crystal & case & method & bond distance R(Ge–Cl) [Å] & minimum Ge–Ge bond length [Å] & d$_{max}$(Ge–Ge) [Å] \\
\hline
germanium (100) surface in the 2×1 reconstruction with one chlorine atom bonded to each dimer atom & surface Ge atom (bonded to Cl and 3 Ge; 2.0 Å below the surface's top heavy atom; one of 8 alike) & r2SCAN+rVV10 & 2.15 & 2.45 & 2.52 \\